Simulation summary

Calculations on La5InN4(010) in Cmmm with DFT (PBE) yield a surface energy γ of 0.3 J m⁻².

Calculations on the (110) surface of B2 NiAl in Pm-3m with RPBE yield a H adsorption energy (RPBE) of -0.16 eV, a CO adsorption energy using the revised PBE functional of Hammer, Hansen and Nørskov of -0.85 eV and a ΔE_H* − ΔE_CO* from RPBE of 0.70 eV.

With RPBE, we obtain for MnNiZn(001) in I4mm a C adsorption energy (RPBE) of 1.50 eV, an O adsorption energy (RPBE) of -0.16 eV and a difference in energy of adsorption (C minus O) at the GGA-RPBE level of 1.66 eV.

Calculations on sodium-doped SnSe with a dopant concentration of 10^17.3 cm⁻³, grown at 600 °C and anion share 1 with r²SCAN yield a common logarithm of the number of holes per cubic centimeter of 20.22, a log₁₀ of the charge carried by compensating defects in e per cm³ of 14.67 and a thermodynamic supersaturation of -0.665 eV.